Computed values

AgAlSiTe4 [I-4] | r²SCAN+D3(BJ) (remark: doubtful) | mh* (harmonic average over directions) 0.340 m_0
Pb3SnS2Se2 [P4/mmm] | DFT-r2SCAN | theoretical band gap Eg 0.0 eV
Sc6ZnTe2 [P-62m], Y substituting for Sc (12-fold site), 1 in 18 | DFT-r2SCAN | lattice constant a 7.808 Å | lattice constant c 3.852 Å | mean dopant-site bond length (CN = 12) 3.226 Å | volumetric strain based on volume per atom 1.468 %
Pt4CuSn [C2/m], (100) surface, 6.6 Å film | r²SCAN+D3(BJ) | theoretical band gap Eg 0.0 eV
Cd2HgTe3(010) [Cc], t_film = 20.7 Å | DFT-r2SCAN | surface energy γ 0.2 J m⁻²
SrBe2PAs [I4mm] | DFT-PBEsol | bulk modulus K 71 GPa
La5Sn3Br [P63/mcm], neutral La vacancy (7-fold site), 36-atom cell | HSEsol | DOS within ~0.4 eV of EF 0.570 states/eV per atom
strontium titanium trioxide(11-20) [R-3], t_film = 5.4 Å | DFT-HSE06 | surface energy γ 0.6 J m⁻²
Cs2MgCdSbAs [I212121] | mBEEF | mean atomic volume 35 Å3/atom
Ca6Ir6Al2Ga [Immm] | MS1 (remark: doubtful: it includes the strain energy of another functional's geometry) | energy of mixing ΔE_mix (reference states: Ca2Ir2Ga and Ca2Ir2Al, both in space group Immm) -0.172 meV per atom
InGa3TeSe3 [P3m1], Bi substituting for Te, 1 in 4 | DFT (LDA) (remark: doubtful: it includes the strain energy of another functional's geometry) | energy of substitution 1.3 eV
YHBrI [P-3m1], nanosheet, 2 ML | HISS+SOC | ionisation energy 6.8 eV